## Cr at the Σ11 (113)[1-10] symmetric tilt grain boundary in fcc Ir, one solute atom per 0.86 nm²
GGA-PBEsol results
remark: the same calculation in r2SCAN missed its lab check
segregation energy at the most stable site, relative to a substitutional site in bulk Ir (negative = favorable segregation): -0.01 eV